DFT results

We ran DFT-LDA on Al1 As2 Ga2 P1 (space group Imm2, #44) ((010)-plane biaxial strain: -3%) and found that its strain energy per atom is 20.79 meV per atom and its average in-plane stress (σxx + σyy)/2 (tensile > 0) is -5.226 GPa.
We ran r2SCAN meta-GGA on Pb3 Sn1 Te4 (space group C2/m, #12) ((001)-plane biaxial strain: +1%) and found that its strain energy per atom is 1.771 meV per atom and its average in-plane stress (σxx + σyy)/2 (tensile > 0) is 0.837 GPa.
We ran MACE-MPA-0 (machine-learned potential) on Mo2In2C (space group P63/mmc) (+2% biaxial strain in the (0001) plane) and found that its strain energy per atom is 8.864 meV per atom and its average in-plane stress (σxx + σyy)/2 (tensile > 0) is 4.140 GPa.
We ran r2SCAN meta-GGA on Hg7 Se5 Te2 (space group R3m, #160) ((0001)-plane biaxial strain: +1.5%) and found that its strain energy per atom is 3.293 meV per atom and its average in-plane stress (σxx + σyy)/2 (tensile > 0) is 1.126 GPa.
We ran PET-OMat-S (machine-learned potential) on Ga3 Ir2 Mg2 (space group C2/m, #12) ((001)-plane biaxial strain: -1.2%) and found that its strain energy per atom is 2.009 meV per atom and its average in-plane stress (σxx + σyy)/2 (tensile > 0) is -1.599 GPa.
We ran PET-MAD-S 1.6 (machine-learned potential) on NaBa2O6At (space group Fm-3m) (-3.6% uniaxial strain along [001]) and found that its strain energy per atom is 10.20 meV per atom and its longitudinal stress in uniaxial tension (+) or compression (−) is -6.345 GPa.
We ran PET-OMat-S (machine-learned potential) on FeB4 (iron tetraboride) (space group Pnnm, #58) ((001)-plane biaxial strain: -3%) and found that its strain energy per atom is 27.46 meV per atom and its average in-plane stress (σxx + σyy)/2 (tensile > 0) is -22.10 GPa.
We ran PET-OMat-S (machine-learned potential) on Cd3 Mg1 O4 (space group Pmmm, #47) ((001)-plane biaxial strain: +1.5%) and found that its strain energy per atom is 3.518 meV per atom and its average in-plane stress (σxx + σyy)/2 (tensile > 0) is 2.921 GPa.
We ran DFT (PBEsol) on TiSiO4 (titanium orthosilicate) (space group I41/a, #88) (+4.5% uniaxial deformation along [110], cell otherwise fixed) and found that its strain energy per atom is 21.71 meV per atom and its longitudinal stress in uniaxial tension (+) or compression (−) is 17.53 GPa.
When RuO4 (space group C2/c) (+1.5% uniaxial strain along [100], other dimensions held) is calculated with MACE-MPA-0+D3(BJ) (machine-learned potential), the strain energy per atom is 0.460 meV per atom and the longitudinal stress in uniaxial tension (+) or compression (−) is 0.590 GPa.
When Ba2ScNbO6 (space group Amm2) (-3% biaxial strain in the (010) plane) is calculated with PET-OMat-S (machine-learned potential), the strain energy per atom is 22.61 meV per atom and the average in-plane stress (σxx + σyy)/2 (tensile > 0) is -8.712 GPa.
We ran EAM (force field) on Mg2PdAl (space group P4/mmm) (-1.2% uniaxial strain along [100]) and found that its strain energy per atom is 0.041 meV per atom and its longitudinal stress in uniaxial tension (+) or compression (−) is -0.058 GPa.
When orthorhombic SrSnO3 (space group Pnma) (+1.8% shear strain between [001] and [010]) is calculated with PET-OMat-S+D3(BJ) (machine-learned potential), the strain energy per atom is 1.065 meV per atom and the τ_shear is 1.397 GPa.
When Ba1 O6 Sr1 Ti1 Zr1 (space group F-43m, #216) (+4.5% uniaxial deformation along [001], cell otherwise fixed) is calculated with DFT (PBEsol), the strain energy per atom is 23.19 meV per atom and the longitudinal stress in uniaxial tension (+) or compression (−) is 11.61 GPa.
We ran BEEF-vdW on Al1 As2 In3 Sb2 (space group P-4m2, #115) (uniaxial strain ∥ [100]: +3.6%) and found that its strain energy per atom is 7.107 meV per atom and its longitudinal stress in uniaxial tension (+) or compression (−) is 2.016 GPa.
We ran DFT (PBEsol) on monoclinic CaGe2O5 ((100)-plane biaxial strain: +2.4%) and found that its strain energy per atom is 11.51 meV per atom and its average in-plane stress (σxx + σyy)/2 (tensile > 0) is 6.819 GPa.
We ran r2SCAN meta-GGA on 36H-SiC (space group P3m1) (+1.5% uniaxial strain along [0001]) and found that its strain energy per atom is 4.025 meV per atom and its longitudinal stress in uniaxial tension (+) or compression (−) is 8.249 GPa.
When laitakarite (Bi4Se3) (space group R-3m, #166) (uniaxial strain ∥ [11-20]: -1.2%) is calculated with HSE06+D3(BJ), the strain energy per atom is 0.802 meV per atom and the longitudinal stress in uniaxial tension (+) or compression (−) is -0.746 GPa.
When Pd8AuGe2 (space group C2/m) (+3% biaxial strain in the (001) plane, other dimensions held) is calculated with MACE-MPA-0 (machine-learned potential), the strain energy per atom is 22.90 meV per atom and the average in-plane stress (σxx + σyy)/2 (tensile > 0) is 7.054 GPa.
We ran PET-OMat-S (machine-learned potential) on BaTiSe3 (space group P3m1) (+3% shear strain between [0001] and [11-20]) and found that its strain energy per atom is 1.913 meV per atom and its τ_shear is 0.755 GPa.
We ran PET-OMat-S (machine-learned potential) on Al2 As3 In4 Sb3 (space group P-4m2, #115) ((001) in-plane biaxial strain of +2.4%, no out-of-plane cell relaxation) and found that its strain energy per atom is 10.95 meV per atom and its average in-plane stress (σxx + σyy)/2 (tensile > 0) is 2.250 GPa.
When Ca4 O5 Zn1 (space group I4, #79) ((001)-plane biaxial strain: +1.5%) is calculated with rigid-ion Morse (force field), the strain energy per atom is 4.997 meV per atom and the average in-plane stress (σxx + σyy)/2 (tensile > 0) is 3.987 GPa.
We ran PET-OMat-S (machine-learned potential) on Ni3 Rh2 (space group Immm, #71) ((001) in-plane biaxial strain of +1.5%, no out-of-plane cell relaxation) and found that its strain energy per atom is 7.283 meV per atom and its average in-plane stress (σxx + σyy)/2 (tensile > 0) is 6.117 GPa.
When In1 O3 Si1 (space group P-31m, #162) (uniaxial strain ∥ [1-100]: -3%) is calculated with PET-OMAD-S (machine-learned potential), the strain energy per atom is 6.713 meV per atom and the longitudinal stress in uniaxial tension (+) or compression (−) is -5.327 GPa.
When Ag1 Al5 Cu2 Ni2 (space group C2/m, #12) ((010)-plane biaxial strain: +1.2%) is calculated with r2SCAN meta-GGA (remark: doubtful), the strain energy per atom is 3.017 meV per atom.
We ran PET-OMat-S (machine-learned potential) on Al1 B1 Ga3 Sb5 (space group R3m, #160) ((0001)-plane biaxial strain: +1%) and found that its strain energy per atom is 1.794 meV per atom and its average in-plane stress (σxx + σyy)/2 (tensile > 0) is 1.032 GPa.
We ran rigid-ion Morse (force field) on Ruddlesden–Popper Sr3Ti2O7 (space group I4/mmm, #139) ((110) in-plane biaxial strain of -4.5%, no out-of-plane cell relaxation) and found that its strain energy per atom is 64.23 meV per atom and its average in-plane stress (σxx + σyy)/2 (tensile > 0) is -19.62 GPa.
We ran MACE-MPA-0 (machine-learned potential) on Ba2 Cl2 P1 Tl1 (space group P-6m2, #187) ((0001)-plane biaxial strain: +1.5%) and found that its strain energy per atom is 2.502 meV per atom and its average in-plane stress (σxx + σyy)/2 (tensile > 0) is 0.719 GPa.
When NiFe2Se4 (space group C2/m) (-1.5% biaxial strain in the (001) plane) is calculated with PET-OMat-S (machine-learned potential), the strain energy per atom is 3.892 meV per atom and the average in-plane stress (σxx + σyy)/2 (tensile > 0) is -2.484 GPa.
We ran optB88-vdW on Ca1 Cd3 O4 (space group Cmmm, #65) ((001)-plane biaxial strain: +1%) and found that its strain energy per atom is 1.970 meV per atom and its average in-plane stress (σxx + σyy)/2 (tensile > 0) is 2.246 GPa.
When Ag7Al (space group Fmmm) (+3% shear strain between [010] and [100]) is calculated with EAM (force field), the strain energy per atom is 2.146 meV per atom and the τ_shear is 1.350 GPa.
When Al4 As1 Ga3 P6 (space group R3m, #160) ((0001)-plane biaxial strain: +2.4%) is calculated with DFT (PBEsol), the strain energy per atom is 13.02 meV per atom and the average in-plane stress (σxx + σyy)/2 (tensile > 0) is 4.134 GPa.